Simulation summary

- O adsorbed on clean ZrN(100), coverage 28.6 nm⁻², reaction O(g) → O(surface), periodic surface cell, 0.84 nm² in area: r2SCAN+rVV10 (remark: not checked against measurements; a rebuilt layer, which a real surface needn't reach; its electronic state is in doubt; the slab may be too thin) mean reaction energy between zero coverage and this coverage -6.21 eV
- (-111) surface of monoclinic HfO2, hydroxylated with 2.3 terminal and 2.3 bridging OH groups per nm², after exchange of OH for Cl at 0.8 per nm², recoil ejection of Hf from the surface, kick along the outward normal to the Hf atom, which has 6 Hf-O and 1 Hf-Cl bonds to the surface and lies 1.91 Å below the highest atom, 1.31 nm² cell at 0 K, one trajectory after a recoil of 23.75 eV, the departing fragment being the kicked atoms with any ligands that hung on them, less any that have broken away: r2SCAN molecular dynamics m_sph of the departing fragment at t = 126.85 fs 0.00 μ_B, m_sph of the departing fragment at t = 176.4 fs 0.00 μ_B, m_sph of the departing fragment at t = 207.65 fs 0.00 μ_B
- oxidation of the Si-Si bond in the SiH3-SiH3 cluster (a model for silicon) by the HO2⁻ anion in aqueous medium, no further explicit waters, etchant at 1 mol/L, an alternative to the lowest path found, multistep oxidation: LC-ωPBE-D3(BJ)/SMD//B3LYP-D4 (remark: this method missed its lab check; with so few waters the barrier may be far off) activation free energy at 25 °C (largest rise from the reactants or any earlier minimum) 51.1 kJ/mol
- ZrSiO4 [I41/amd], Zr-site Y (Y_Zr), charge 0, spin 1/2, about C1 symmetry, nucleus: O with 1 Si at 1.66 Å and 2 Zr at 2.22 to 2.29 Å, 2.32 Å from the atom with the most spin: HSE06 (remark: the defect's images may have set the spin's place) principal component of A(¹⁷O) with the smallest absolute value 5.19 MHz, ¹⁷O HFC principal value Aii (second largest in magnitude) 6.57 MHz, largest-magnitude principal value of the ¹⁷O hyperfine tensor -160 MHz, core-polarization contribution to the ¹⁷O isotropic hyperfine coupling constant 46.7 MHz